Calculated properties

We ran HISS on HfRh$_2$Ga (I4/mmm) (remark: without LO-TO splitting) and found that its ω$_{max}$(Γ) is 208 cm-1.